{"compound": "Si8Ge5Sn3", "space_group": "Cm", "system": "Co substituting for Si (site 7 of 8), 1 in 16", "method": "HSE06", "electronic DOS in a window of about ±0.4 eV centered on the Fermi energy [states/eV per atom]": 0.075}